compound, symmetry, measured, theory, remark, formation energy [eV/atom]
Cd4SO3, P-43m, -, r²SCAN+rVV10, doubtful: it includes the strain energy of another functional's geometry, -1.05
rhombohedral CdHg3S3Te, R3m, -, WC, -, -0.26
cubic TiTaWPt, F-43m, -, HSE, -, -0.42
rhombohedral Ge2Bi2S2Te3, R3m, -, rVV10, -, -0.21
tetragonal TaPt, P4/mmm, -, MS2, doubtful: it includes the strain energy of another functional's geometry, -0.66
rhombohedral KLaSeTe, R3m, -, PET-OMAD-S (machine-learned potential), -, -1.52
orthorhombic MgPb2S2Se, Immm, -, HSE, -, -0.82
cubic Nb2MoRu, Fm-3m, -, r²SCAN, -, -0.29
Ti3MoRu2, P4/mmm, -, TM, -, -0.52
tetragonal CsZnTlF4, I4mm, -, DFT-LDA, -, -2.62
orthorhombic LaAuZn2Sn, Imm2, -, r²SCAN-L, doubtful: it includes the strain energy of another functional's geometry, -0.53
rhombohedral Mg2Hg2Zn3Te7, R3m, -, HSE, -, -0.62
In5N4As, I-4m2, -, PET-OMAD-S (machine-learned potential), -, 0.04
trigonal Y3N2, P-3m1, -, GGA-PBEsol, -, -1.48
cubic Na3LuO3, Pm-3m, -, GGA-PBEsol, -, -2.14
NaBO2, I-42d, NaBO2 (R-3c): formation enthalpy -975.7 kJ/mol (298 K), r²SCAN, -, -2.40
Ba4Tl3InAs4, Cm, -, r²SCAN+D4, doubtful: it includes the strain energy of another functional's geometry, -0.89
orthorhombic Cs2CaI3Cl, Immm, -, HSE, doubtful: it includes the strain energy of another functional's geometry, -1.96
hexagonal LiIr, P-6m2, -, r²SCAN, -, -0.25
orthorhombic HfGeSi2O8, Immm, -, WC, -, -2.57
monoclinic Rh4IrPtCu6, Cm, -, r²SCAN+SOC, -, 0.06
CaGa2As2, R-3m, -, r²SCAN, -, -0.78
Ba2PbS3, P-3m1, -, GGA-PBEsol, -, -1.60
rhombohedral Sc2TiN2, R-3m, -, MS0, doubtful: it includes the strain energy of another functional's geometry, -1.52